Calculations on a SrTiO$_{3}$–CaZrO$_{3}$ perovskite superlattice with (111) orientation (alternating 1 and 1 cation planes, zero stress) with GGA-PBEsol (remark: not checked against measurements) yield an energy with respect to 0.5 SrTiO$_{3}$ + 0.5 CaZrO$_{3}$ in their perovskite phases of 120.0 meV per formula unit.